Calculated properties

potassium copper cadmium fluoride KCuCdF6 in Imma, no. 74 by r²SCAN → average K Bader charge 0.92 e, average Cu Bader charge 1.75 e, average Cd Bader charge 1.52 e, average F Bader charge -0.70 e
lanthanum palladium phosphide LaPd6P4 in P-6m2, no. 187 by r²SCAN → average La Bader charge 1.62 e, average Pd Bader charge -0.07 e, average P Bader charge -0.30 e
KBe3VF9 in P-6c2 by r2SCAN+U → average K Bader charge 0.93 e, average Be Bader charge 1.79 e, average V Bader charge 1.65 e, average F Bader charge -0.88 e
francium rhodium hydride Fr3RhH6 in Fm-3m, no. 225 by r²SCAN → average Fr Bader charge 0.79 e, average Rh Bader charge 0.18 e, average H Bader charge -0.43 e
La2Mg15Al2 intermetallic in R-3m, no. 166 by r²SCAN → average La Bader charge 1.13 e, average Mg Bader charge 0.97 e, average Al Bader charge -1.72 e
Dy3InN in Pm-3m by r²SCAN → average Dy Bader charge 1.38 e, average In Bader charge -2.15 e, average N Bader charge -1.99 e
molybdenum phosphide Mo5P4 in I4/m, no. 87 by r²SCAN → average Mo Bader charge 0.65 e, average P Bader charge -0.81 e
Zr4GeTe4 in C2/m, no. 12 by r2SCAN+rVV10 → average Zr Bader charge 1.57 e, average Ge Bader charge -1.97 e, average Te Bader charge -1.07 e